[DFT-LDA] Mo1 Se4 Sn1 [Cm], under 8 GPa: calculated band gap Eg = 0.00 eV